First-principles data

V9Ir (C2/m) by SevenNet-0 (machine-learned potential) -> volume 13.4 Å³/atom
Pt3Ni7 (Pmm2, no. 25) by DFT-PBEsol -> volume 12.0 Å³/atom